Computed values

[rev-vdW-DF2] the reaction Ir(CH2CHCH)* → Ir* + CH2CHCH* on Ir(211): Ir–C distance in the transition state, breaking bond = 2.82 angstrom, absolute value of the transition-state imaginary frequency, frozen slab = 143 1/cm, net Bader charge of the adsorbate at the transition state = -0.18 e, ZPE(TS) − ZPE(reactant state) = -0.02 eV
[rev-vdW-DF2] reaction Ir(acac)(CO)2* → Ir(acac)(CO)* + CO* on Si-terminated IrSi(011) (axes b < a < c), acac: acetylacetonate (remark: the saddle has no imaginary mode on a rigid slab): Ir–C distance in the transition state, breaking bond = 2.07 angstrom, net Bader charge of the adsorbate at the transition state = -1.02 e, ZPE(TS) − ZPE(reactant state) = -0.02 eV
[rev-vdW-DF2] dissociation step *Ir(CH3)(CO)3 → *Ir(CO)3 + *CH3 on the (110) facet of IrAl terminated by both Al and Ir: Ir–C distance in the transition state, breaking bond = 2.63 angstrom, absolute value of the transition-state imaginary frequency, frozen slab = 205 1/cm, net Bader charge of the adsorbate at the transition state = -1.49 e, ZPE(TS) − ZPE(reactant state) = -0.10 eV